Calculated properties

With r²SCAN+rVV10, we obtain for tricarbonyl(trimethylenemethane)ruthenium adsorbed on a full inhibitor layer of (dimethylamino)trimethylsilane (bound by SiMe3(NMe2) → SiC3H9* + C2H6N*; 1.3 per nm²), less one molecule per cell, on clean C54-TiSi₂(001) surface (1.57 nm² of surface per supercell) (remark: the adsorbed molecule has taken so much charge that it has all but reacted; the slab has a lower form) a d_min(C_molecule–Si_surface) of 1.91 angstrom, a d_min(O_molecule–Ti_surface) of 1.89 angstrom, a vertical distance of the precursor's Ru above the undisturbed layer's highest heavy atom of -0.9 angstrom and a Bader charge of the adsorbate of -3.71 e.